CdCaTe2 (P4/mmm); DFT-HSE06; E_f -1.07 eV/atom
Co2PbGe2 (P-3m1); BLYP; E_f 0.31 eV/atom
Na2MgZnB2N4 (C222); PET-OMat-S (machine-learned potential); E_f -0.55 eV/atom
Cu2AgVTe4 (P-42m); DFT (LDA); E_f -0.18 eV/atom
MoRu2RhAl2 (P4mm); SOGGA; E_f -0.51 eV/atom
CdZn4Se4Te (Imm2); PET-OMat-S (machine-learned potential); E_f -0.63 eV/atom
NbSi3C4 (R3m); DFT-PBEsol; E_f -0.04 eV/atom
ordered Si0.625Ge0.375 (P1); DFT-HSE06; E_f 0.19 eV/atom
Sc2Cd2C (R-3m); DFT-r2SCAN; E_f -0.46 eV/atom
HfSnO4 (I-4m2); mBEEF; E_f -2.82 eV/atom
TaMoGe2Si2 (Amm2); r²SCAN+SOC; E_f -0.23 eV/atom
CdHg2ZnTe3S (Cm); DFT-r2SCAN; E_f -0.39 eV/atom
barium tin oxide (R-3); DFT-r2SCAN; E_f -2.35 eV/atom
ordered InP0.75Sb0.25 (P-43m); DFT-PBEsol; E_f -0.13 eV/atom
KLaZr2O6 (P4/mmm); SCAN (remark: doubtful: it includes the strain energy of another functional's geometry); E_f -3.58 eV/atom
strontium stannate (R-3c); MACE-MPA-0 (machine-learned potential); E_f -2.38 eV/atom